DFT results

A barium-on-lanthanum substitution in LaPt₅ (space group P6/mmm, hexagonal) (25% Ba substitution) was studied in r²SCAN, where its average DOS within approximately ±0.4 eV of the Fermi level equals 0.623 states/eV per atom. A manganese-on-molybdenum substitution in TaMo (space group Cmmm, orthorhombic) (25% Mn substitution) was studied in optB88-vdW, where its average DOS within approximately ±0.4 eV of the Fermi level equals 0.712 states/eV per atom.